DFT results

crystal, space group, case, functional, remark, result
intermetallic NbVMo3 (001) surface, "Cmcm, no. 63", film 6.6 angstroms in thickness, HSE06, -, N(E) within ~0.2 eV of EF 0.780 states/eV per atom
intermetallic Sc5RuPd4 (110) surface, "P4/mmm, no. 123", film 6.9 angstroms in thickness, vdW-DF-C09, doubtful, N(E) within ~0.2 eV of EF 0.749 states/eV per atom
intermetallic CaPtGa2 (001) surface, "Cmcm, no. 63", film 13.8 angstroms in thickness, HSE06, doubtful, N(E) within ~0.2 eV of EF 0.382 states/eV per atom
NSb2Sr4, -, "(100)-oriented film, with a thickness of about 10 Å, orientation given in the ordered crystal's own axes", HSE06, -, N(E) within ~0.2 eV of EF 0.918 states/eV per atom
intermetallic Mg2In7 (0001) surface, "P-31m, no. 162", film 7.3 angstroms in thickness, HSE06, "doubtful: the k-mesh, or the interpolation on it, may be too coarse", N(E) within ~0.2 eV of EF 0.422 states/eV per atom
Sc6In2N (scandium indium nitride), "Fm-3m, no. 225", "(111) slab, film 10.3 angstroms in thickness", HSE06, -, N(E) within ~0.2 eV of EF 0.728 states/eV per atom
TiNbMo2, Fm-3m, "(110) surface, 4.5 Å film", r2SCAN, -, N(E) within ~0.2 eV of EF 1.349 states/eV per atom
intermetallic RhZn2Ga (0001) surface, "P6_3/mmc, no. 194", film 7.9 angstroms in thickness, TM, doubtful, N(E) within ~0.2 eV of EF 0.447 states/eV per atom
ordered CaZnSi0.5Ge0.5 (11-20) surface, "P-6m2, no. 187", film 4.2 angstroms in thickness, PBEsol, -, N(E) within ~0.2 eV of EF 0.253 states/eV per atom
intermetallic Ti3Pd7 (100) surface, "C2/m, no. 12", film 20.6 angstroms in thickness, BEEF-vdW, "doubtful: the average over energy may be far from the value at the Fermi level itself, and can even change the other way", N(E) within ~0.2 eV of EF 0.851 states/eV per atom
vanadium monoxide (11-20) surface, "R-3m, no. 166", film 7.9 angstroms in thickness, PBEsol, -, N(E) within ~0.2 eV of EF 0.786 states/eV per atom; degree of spin polarisation around EF 20.81 %; largest on-site spin moment 0.985 Bohr magnetons
intermetallic AgCu5, "Amm2, no. 38", -, PBEsol, -, N(E) within ~0.2 eV of EF 0.314 states/eV per atom
BaPt2Sb2 (barium platinum antimonide), "C2/m, no. 12", -, PBEsol, -, N(E) within ~0.2 eV of EF 0.560 states/eV per atom
intermetallic ScPd2Cu, -, "(100)-oriented film, film thickness ca. 10 Å, Miller indices {110} referred to the underlying tetragonal lattice", HSE06, -, N(E) within ~0.2 eV of EF 0.275 states/eV per atom
intermetallic Rh2In2Sn, -, "(10-10)-oriented film, with a thickness of about 8 Å, orientation given in the ordered crystal's own axes", r2SCAN, -, N(E) within ~0.2 eV of EF 0.508 states/eV per atom
ZrTa5Mo6, Immm, "(001) surface, 13.6 Å film", r2SCAN+D3(BJ)+SOC, -, N(E) within ~0.2 eV of EF 0.874 states/eV per atom
SrFeRhAs2 (strontium iron rhodium arsenide), "I-4m2, no. 119", -, LDA, -, N(E) within ~0.2 eV of EF 0.490 states/eV per atom
AuCu2Zn, -, "(110) film, about 9 Å thick ({101} on the underlying tetragonal axes), with Cd for the outermost Au", r2SCAN, -, N(E) within ~0.2 eV of EF 0.296 states/eV per atom
MoCu, P4/mmm, "(110) surface, 9.1 Å film", PBEsol, -, N(E) within ~0.2 eV of EF 1.185 states/eV per atom
intermetallic TiPt (010) surface, "Pnma, no. 62", film 8.9 angstroms in thickness, PBEsol, -, N(E) within ~0.2 eV of EF 1.296 states/eV per atom
intermetallic MgPdAuZn, "F-43m, no. 216", -, LDA, -, N(E) within ~0.2 eV of EF 0.315 states/eV per atom; Fermi-surface average of vF 11.06 10⁵ m/s
LaSc2Al3, -, "(110) film, about 12 Å thick (on the ordered crystal's own axes), with Zn for the outermost Al", PBEsol, -, N(E) within ~0.2 eV of EF 0.788 states/eV per atom
BaAg2Sb2 (barium silver antimonide), "P4/nmm, no. 129", "(110) slab, film 9.5 angstroms in thickness", HSE06, -, N(E) within ~0.2 eV of EF 0.407 states/eV per atom
intermetallic YFe4Sn6 (001) surface, "I-42m, no. 121", film 9.4 angstroms in thickness, HSE06, -, N(E) within ~0.2 eV of EF 0.318 states/eV per atom; degree of spin polarisation around EF 1.64 %; largest on-site spin moment 3.053 Bohr magnetons
intermetallic La3Bi7, "Cmmm, no. 65", -, LDA, -, N(E) within ~0.2 eV of EF 0.542 states/eV per atom
intermetallic RhPdBi4 (101) surface, "P4/mmm, no. 123", film 11.6 angstroms in thickness, PBEsol, "doubtful: the k-mesh, or the interpolation on it, may be too coarse", N(E) within ~0.2 eV of EF 0.510 states/eV per atom
L12 TaRh3, Pm-3m, -, optB88-vdW, -, N(E) within ~0.2 eV of EF 0.535 states/eV per atom; Fermi-surface average of vF 5.320 10⁵ m/s
Ca2Pt2In, C2/c, "(100) surface, 4.8 Å film", HSE06, -, N(E) within ~0.2 eV of EF 0.429 states/eV per atom
intermetallic MnNi5, -, "(10-10)-oriented film, ~7 Å thick ({11-20} of the parent hexagonal lattice)", HISS, -, N(E) within ~0.2 eV of EF 0.192 states/eV per atom; degree of spin polarisation around EF 4.44 %; largest on-site spin moment 4.082 Bohr magnetons
intermetallic FePt4Pd (101) surface, "P4/mmm, no. 123", film 10.6 angstroms in thickness, HSE06, -, N(E) within ~0.2 eV of EF 0.469 states/eV per atom; degree of spin polarisation around EF -26.94 %; largest on-site spin moment 3.718 Bohr magnetons
intermetallic TiCoSn (010) surface, "Pnma, no. 62", film 8.1 angstroms in thickness, HSE06, -, N(E) within ~0.2 eV of EF 0.637 states/eV per atom
La8Ag2Al, C2/m, "(110) surface, 9.8 Å film", r2SCAN, -, N(E) within ~0.2 eV of EF 1.236 states/eV per atom